DFT results

the reaction HCOOH* → CHOH* + O* on Mo(110) precovered with 1.7 C6H6 per nm², 1.75 nm² cell | RPBE//rev-vdW-DF2 (remark: the barrier may be too high, as the path starts above the reactants' lowest state; the clean surface's cell may differ in width) | change in transition-state energy from the clean surface, with both energies relative to the gas 0.11 eV
surface reaction Si2Cl6(a) → SiCl2SiCl3(a) + Cl(a) on the Si termination of NiSi2(111) in the presence of 15.6 preadsorbed Si atoms per nm², 1.15 nm² of surface per periodic cell | RPBE//rev-vdW-DF2 (remark: it binds differently on the clean surface) | change in transition-state energy from the clean surface, with both energies relative to the gas 0.04 eV
dissociation of adsorbed Al(CH3)2Cl into adsorbed Al(CH3)Cl and CH3 on mixed Al/Co-terminated CoAl(110) precovered with 14.3 aluminum atoms per nm², 0.91 nm² of surface per periodic cell | RPBE//rev-vdW-DF2 (remark: the clean surface's value is doubtful) | change in transition-state energy from the clean surface, with both energies relative to the gas -0.71 eV
N2H4* dissociation to 2 NH2* on Rh(111) with 1.9 ethylcyclopentadienyl (EtCp) per nm², 1.57 nm² of surface per periodic cell | optB88-vdW//rev-vdW-DF2 (remark: the same calculation in rev-vdW-DF2 missed its lab check on clean surfaces' barriers; the clean surface's cell may differ in width) | change in transition-state energy from the clean surface, with both energies relative to the gas 0.46 eV
splitting of surface-bound N2O into surface-bound NO and one nitrogen adatom on iridium (111) precovered with methylcyclopentadienyl at an areal density of 1.9 nm⁻², 1.61 nm² of surface per periodic cell | rev-vdW-DF2 (remark: this method missed its lab check on clean surfaces' barriers; the barrier may be too high, as the path starts above the reactants' lowest state; the clean surface's cell may differ in width) | change in transition-state energy from the clean surface, with both energies relative to the gas 0.03 eV
the reaction Ru(Me-amd)2(CO)2* → Ru(Me-amd)(CO)2* + Me-amd* on Ru(10-15) precovered with 1.8 Me-amd per nm², 1.69 nm² cell, Me-amd: N,N'-dimethylacetamidinate | optB88-vdW//rev-vdW-DF2 (remark: the same calculation in rev-vdW-DF2 missed its lab check on clean surfaces' barriers; the barrier may be far too high, as the path may not begin at the reactant's lowest pose; it binds differently on the clean surface) | change in transition-state energy from the clean surface, with both energies relative to the gas 1.76 eV
reaction PtCl2(CO)2* → PtCl2(CO)* + CO* on Si-terminated PtSi(011) (axes b < a < c) precovered with 5.7 I per nm², 1.58 nm² of surface per periodic cell | RPBE//rev-vdW-DF2 (remark: the surface itself rearranges; the layer rearranges into a higher form than its reference, and a lower one may exist; getting through the layer probably has a higher barrier; only an estimate, as no saddle converged; it binds differently on the clean surface; the clean surface's value is doubtful) | change in transition-state energy from the clean surface, with both energies relative to the gas 3.23 eV
Ni(CH2CHCH2)2* → Ni(CH2CHCH2)* + CH2CHCH2* on the (111) face of NiSi, Ni/Si-terminated, with 1.7 CH2CHCH2 nm⁻² preadsorbed, 1.16 nm² of surface per periodic cell | RPBE//rev-vdW-DF2 (remark: the layer rearranges into a higher form than its reference, and a lower one may exist; it binds differently on the clean surface) | change in transition-state energy from the clean surface, with both energies relative to the gas 0.69 eV